Simulation summary

Compound  Functional  Remark  Result
1T-SnS$_{2}$ (monolayer, free-standing), defect: Cl adatom  HSE06  such sites, shapes and spins missed their lab check  height of the Cl atom above the sheet's outer atomic plane (charge 0) 2.22 Å; Bader charge of the Cl atom (charge 0) -0.30 e; net spin moment (charge -1) 0.0 μB; distance from the Cl atom to its nearest neighbour, Sn (charge -1) 2.35 Å; height of the Cl atom above the sheet's outer atomic plane (charge -1) 2.89 Å; Bader charge of the Cl atom (charge -1) -0.59 e
Cl adsorbed on a freestanding phosphorene monolayer  HSE06  such sites, shapes and spins missed their lab check  height of the Cl atom above the sheet's outer atomic plane (charge 0) 2.29 Å; Bader charge of the Cl atom (charge 0) -0.48 e; net spin moment (charge -1) 0.0 μB; distance from the Cl atom to its nearest neighbour, P (charge -1) 2.51 Å; height of the Cl atom above the sheet's outer atomic plane (charge -1) 2.56 Å; Bader charge of the Cl atom (charge -1) -0.65 e